Computed values

r²SCAN gives CdZnLa2Si2 (C2) an electronic DOS in a window of about ±0.4 eV centered on the Fermi energy of 0.578 states/eV per atom. HSE predicts that Al3Cu3SiSe8 (P-4) has a theoretical band-gap energy of 2.58 eV. HSE predicts that the point defect Si_P in Al6PAsSb4 (P1) (on 1 of 4 sublattice sites) (remark: doubtful: the k-mesh, or the interpolation on it, may be too coarse) has a theoretical largest spacing between adjacent energy levels near the Fermi level of 1.441 eV. SG4 predicts that the point defect H_i⁰ in AlTaTi6C4 (P-6m2) (48-atom supercell) has an electronic DOS in a window of about ±0.4 eV centered on the Fermi energy of 0.468 states/eV per atom. vdW-DF3-opt2 predicts that InAuPdY (F-43m) has an electronic DOS in a window of about ±0.2 eV centered on the Fermi energy of 0.524 states/eV per atom and an average Fermi velocity of 6.838 10⁵ m/s. r2SCAN+D3(BJ)-ATM predicts that a neutral Ca-on-Y antisite in SrCa2YPt (P4/mmm) (30-atom cell) has an electronic DOS in a window of about ±0.4 eV centered on the Fermi energy of 0.750 states/eV per atom. SevenNet-0 (machine-learned potential) predicts that CaPd2Sn (P63/mmc) has a G_VRH of 25.38 GPa, an E_VRH of 68.00 GPa, an elastic stiffness constant C11 of 136.4 GPa, an elastic stiffness constant C12 of 80.14 GPa, an elastic stiffness constant C13 of 47.89 GPa and an elastic stiffness constant C33 of 70.40 GPa. r²SCAN gives the (0001) surface plane of Pd3V (P6_3/mmc) (film 8.8 angstroms in thickness) a work function Φ of 4.73 eV. r²SCAN predicts that a neutral N-on-C antisite in Zr4CuC2N (R-3m) (32-atom cell) (remark: doubtful: the cells may differ in a second way, such as a distortion that only some of them made, so their differences needn't come from the stated change) has a maximum atomic displacement in the host lattice of 0.315 angstrom. r2SCAN+rVV10 predicts that the point defect W_Si in K2NiF4-type Ca2SiO4 (on 1 of 5 sublattice sites) has a net magnetic moment of the simulation cell (spin only) of 2 μB and a largest atomic spin magnetic moment of 0.981 μB. GGA-PBEsol predicts that the (10-10) surface of CoIn6Bi2 (P-62m) (6.9 Å film) has a theoretical band-gap energy of 0.00 eV. rVV10 gives a 2D sheet of Ta2NiF12 (P-1) (N = 2 layers) a cleavage energy Ecl of 0.27 J/m^2. r²SCAN predicts that Hf3MoS4Te2Se2 (Cm) has an electronic DOS in a window of about ±0.4 eV centered on the Fermi energy of 0.475 states/eV per atom and a formation energy referenced to the Imm2 phases of Hf2S2TeSe and Mo2S2TeSe of 106.5 meV/atom. LDA gives Ga4Fe6Si3Ge5 (Amm2) (remark: doubtful: it includes the strain energy of another functional's geometry) a ΔHf of -0.30 eV/atom. SCAN+rVV10 gives PdAg3PtNb (Pm) an electronic DOS in a window of about ±0.4 eV centered on the Fermi energy of 0.595 states/eV per atom. HSE predicts that Sn7ZrPt8 (Pmm2) (intermediate defect pair) (remark: doubtful: it includes the strain energy of another functional's geometry) has a binding energy Eb of the defect pair (negative for attraction) of 0.007 eV.